* (101) surface of α-cristobalite SiO<sub>2</sub> with 4.9 Q³ silanols/nm², band of the antisymmetric Si-O stretch of O bonded to two Si (one mode per cell) at the reacting site before the step O-SiMe3* + BCl3 → O-BCl2* + SiMe3Cl (earlier: SiMe3(NMe2) binds at O-H and loses NMe2 as HNMe2), lateral cell size 1.6 nm²: DFT-PBEsol (remark: such values missed their lab check in r2SCAN+rVV10) harmonic wavenumber 1056 cm-1
* (0001) surface of β-Si<sub>3</sub>N<sub>4</sub> bearing 6.0 NH<sub>2</sub> and 6.0 NH per square nanometer, band of the rock of CH2 bonded to two C (mixed with the rock of CH3 bonded to C; one mode per cell) at the reacting site after the step N-H* + Ru(EtCp)(dmpd) → N-Ru(EtCp)* + Hdmpd (dmpd = 2,4-dimethylpentadienyl), lateral cell size 1.5 nm²: DFT-PBEsol (remark: such values missed their lab check in r2SCAN+rVV10; the product may have lower forms) harmonic wavenumber 753 cm-1
* GaN, (Al<sub>Ga</sub>–B<sub>Ga</sub>) defect complex, charge +1, Cs symmetry, local vibrational mode: the 6th highest of 10 found about its light atoms, in a phonon gap: DFT-r2SCAN (remark: its lab check passed, but had no case like this; further local modes may be missing) harmonic wavenumber 418 cm-1, harmonic local-mode frequency with boron-10 substituted for the defect's boron-11 atom 424 cm-1
* HfO2 (space group Pca21), Si on Hf's site next to interstitial O, charge +1, C1 symmetry, local vibrational mode: the only one, mainly a stretch of O-O: DFT-r2SCAN (remark: its lab check passed, but had no case like this) harmonic wavenumber 1091 cm-1, harmonic wavenumber after ¹⁶O → ¹⁸O isotopic substitution of the defect's oxygen 1060 cm-1, harmonic wavenumber after ¹⁶O → ¹⁸O isotope substitution at an O site 1.34 Å from the defect O atom 1061 cm-1
* O/Ru(0001) at θ = 1/4 ML, hcp hollow sites, (2×2), band of the antisymmetric Ru-O stretch of O bonded to four Ru (the higher in wavenumber of 2 such; one mode per cell) at the reacting site after the step RuCp2 → Ru(C5H5)* + C5H5*, lateral cell size 1.0 nm²: r2SCAN+rVV10 (remark: such values missed their lab check in r2SCAN+rVV10; the product may have lower forms) harmonic wavenumber 517 cm-1, harmonic frequency of the deuterated isotopologue (D replacing H) 503 cm-1
* hydroxylated α-Al<sub>2</sub>O<sub>3</sub>(0001) (15.3 bridging OH/nm²), band of the O-H stretch of hydrogen-bonded OH bonded to two Al (the 4th highest in wavenumber of 4 such; one mode per cell) at the reacting site after the step O-H* + (O)2HfCl2* → (O)3HfCl* + HCl (earlier: HfCl4 binds at O-H and loses Cl as HCl, then the grafted group loses Cl as HCl to another O-H), lateral cell size 1.4 nm²: r2SCAN+rVV10 (remark: such values missed their lab check in r2SCAN+rVV10; the product may have lower forms) harmonic wavenumber 3652 cm-1, harmonic frequency of the deuterated isotopologue (D replacing H) 2658 cm-1
* OH/H-terminated Si(100)-(2×1) (one of each per dimer, all OH on the same side of the dimer row), band of the bend of OH bonded to Si (mixed with the Si-O stretch of OH bonded to Si; motion of the slab's own bonds; one mode per cell) at the reacting site after the step O-H* + O-MoO2Cl* → (O)2MoO2* + HCl (earlier: MoO2Cl2 binds at O-H and loses Cl as HCl), lateral cell size 1.2 nm²: rev-vdW-DF2 (remark: the product may have lower forms) harmonic wavenumber 864 cm-1
* tetragonal GeO<sub>2</sub>, (Al<sub>Ge</sub>–N<sub>O</sub>) defect complex, charge +4, C1 symmetry, local vibrational mode: the highest of 4 found about its light atoms: DFT-r2SCAN (remark: its lab check passed, but had no case like this; the defect has a further local mode, which wasn't calculated; further local modes may be missing) harmonic wavenumber 1258 cm-1, harmonic vibrational frequency with the defect's ¹⁴N replaced by ¹⁵N 1237 cm-1, harmonic wavenumber after ¹⁶O → ¹⁸O isotopic substitution of one oxygen atom 1.26 Å from the defect's nitrogen 1237 cm-1
* OH/H-terminated Ge(100)-(2×1) (one of each per dimer, all OH on the same side of the dimer row), band of the Ge-O stretch of OH bonded to Ge (3 modes per cell) at the reacting site before the step O-H* + MoO2Cl2 → O-MoO2Cl* + HCl, lateral cell size 1.3 nm²: DFT-PBEsol intensity-weighted mean harmonic frequency 638 cm-1